First-principles data

At the HSE03 level, ScNi<sub>4</sub>Pb (space group Cmmm) shows a lowest optical phonon frequency at Γ (imaginary shown as negative) of -43.23 cm-1.
At the DFT-PBEsol level, Al3NPAs (space group P3m1) (-0.5% biaxial strain in the (11-20) plane) shows a lowest optical phonon frequency at Γ (imaginary shown as negative) of 73.06 cm-1.